Q: What does DFT (PBEsol) give for a free-standing 2D crystal of MoReSe4 (molybdenum rhenium selenide)?
A: The work function is 4.4 eV.

Task: estimate the r2SCAN+SOC result for Cd3 Hg3 S1 Te5 (space group Pmmm, #47).
Answer: density of states within about 0.4 eV of the Fermi level 0.320 states/eV per atom